r²SCAN run on YFe3RhAs12 (R-3), temperature: 300 finished: lattice thermal conductivity along c at 300 K by the Boltzmann equation in r2SCAN = 1.80 W/(m K)
r²SCAN+rVV10 run on Sm₃Bi₄ (P4/nmm, No. 129) (remark: 4f moments left out) finished: magnetic moment = 0.00 μB/atom
r²SCAN+rVV10 run on GeOsS (Pmn2₁, No. 31) finished: calculated band gap = 0.88 eV
r²SCAN run on Zr₃B₄Se (P6̄m2, No. 187) finished: bulk modulus = 202 GPa
r²SCAN+U run on Mn₂RhO₆ (P4₂/mnm, No. 136) finished: shear modulus = 111 GPa, Young's modulus = 290 GPa
r²SCAN, with independent particles run on Sc₂RuIr (Fm3̄m, No. 225) finished: film's extinction coefficient k at 365 nm = 1.95, film's refractive index n at 365 nm = 3.36
r²SCAN run on NaLi₃Cu₂Sn₂ (I4̄2d, No. 122) finished: shear modulus = 34 GPa, Young's modulus = 84 GPa
r²SCAN run on Mn₂FeN₃ (I4/mmm, No. 139) finished: shear modulus = 117 GPa, Young's modulus = 295 GPa